Simulation summary

## ScHfN2 (space group P4/mmm), (110) slab, t_film = 9.0 Å
DFT-r2SCAN results
mean nearest-neighbor separation: 2.178 Å
separation of the film's two opposite outermost atomic planes: 6.762 Å
closest atom–atom distance: 2.067 Å